Calculated properties

Task: estimate the LAK result for the hafnium zirconium nitride HfZrN2 (#156).
Answer: density of states N(E) averaged over approximately EF ± 0.4 eV 0.243 states/eV per atom

Q: What does DFT (r2SCAN) give for the Lu-Co-Al compound Lu2CoAl8 (#123) (under an applied pressure of 12 GPa)?
A: The density of states N(E) averaged over approximately EF ± 0.4 eV is 0.270 states/eV per atom.

Q: What does GFN1-xTB (tight binding) give for HfZrTi2Se8 (Pmm2) (remark: doubtful: the average over energy may be far from the value at the Fermi level itself, and can even change the other way)?
A: The density of states N(E) averaged over approximately EF ± 0.4 eV is 0.935 states/eV per atom.

Task: estimate the PBE+D3(BJ) result for W2V2S5Te3 (#8) ((100) biaxial strain, ε = +2.4%).
Answer: density of states N(E) averaged over approximately EF ± 0.4 eV 0.441 states/eV per atom, E(ε) − E(0) 12.01 meV atom⁻¹ and mean biaxial stress (tension positive) 4.289 GPa

Task: estimate the optB88-vdW result for TiWS3Se (#156).
Answer: density of states N(E) averaged over approximately EF ± 0.4 eV 0.275 states/eV per atom

Q: What does DFT (PBEsol) give for the tantalum tungsten carbide TaW3C2 (#194)?
A: The density of states N(E) averaged over approximately EF ± 0.4 eV is 0.663 states/eV per atom.

Task: estimate the DFT (PBEsol) result for the Ti-Nb-Al compound TiNbAl2 (#156).
Answer: density of states N(E) averaged over approximately EF ± 0.4 eV 0.860 states/eV per atom

Q: What does DFT (LDA) give for Sn2SSe3 (P-3m1) (remark: doubtful)?
A: The density of states N(E) averaged over approximately EF ± 0.4 eV is 0.413 states/eV per atom.

Task: estimate the DFT (PBE) result for Sr3ZrRuO7 (I4mm) (remark: doubtful).
Answer: density of states N(E) averaged over approximately EF ± 0.4 eV 0.236 states/eV per atom

Q: What does DFT (PBEsol) give for the Y-Au compound Y3Au4 (#148) (constrained to the Y3Pd4 lattice)?
A: The density of states N(E) averaged over approximately EF ± 0.4 eV is 0.581 states/eV per atom.

Q: What does DFT (r2SCAN) give for the Y-Pb compound Y5Pb3 (#193) ((10-10) biaxial strain, ε = +1%)?
A: The density of states N(E) averaged over approximately EF ± 0.4 eV is 0.577 states/eV per atom, the E(ε) − E(0) is 2.231 meV atom⁻¹ and the mean biaxial stress (tension positive) is 1.235 GPa.

Task: estimate the DFT (r2SCAN) result for RuCo2NiSi8 (R3m) (at 7.5 GPa).
Answer: density of states N(E) averaged over approximately EF ± 0.4 eV 0.277 states/eV per atom